Within HSE06, a Zr dopant on an Y site neighboring a Ca dopant on an Y site in cubic Y₂O₃ (Ia-3) (charge -1, spin 1/2, on the Y site with 6 O at a mean 2.28 Å and the Y site with 6 O at a mean 2.28 Å, about C1 symmetry, nucleus: Y with 6 O at 2.24 to 2.37 Å, 3.81 Å from the atom with the most spin) (remark: hardly checked against measurements for such a metal; the orbital term is left out, and may be large; the isotropic part lacks core polarization) is found to have an yttrium-89 principal hyperfine coupling closest to zero of -9.26 MHz, a ⁸⁹Y principal hyperfine coupling constant (intermediate in magnitude) of -10.4 MHz and an yttrium-89 principal hyperfine coupling of greatest magnitude of -16.8 MHz. Within HSE06, an Y dopant on a Zr site neighboring a Ta dopant on a Zr site in baddeleyite (ZrO₂) (charge -1, spin 1/2, about C1 symmetry, nucleus: Y with 7 O at 2.18 to 2.37 Å, part of the defect, 3.34 Å from the atom with the most spin) (remark: hardly checked against measurements for such a metal; the isotropic part lacks core polarization) is found to have an yttrium-89 principal hyperfine coupling closest to zero of -0.97 MHz, a ⁸⁹Y principal hyperfine coupling constant (intermediate in magnitude) of -1.07 MHz and an yttrium-89 principal hyperfine coupling of greatest magnitude of -1.49 MHz.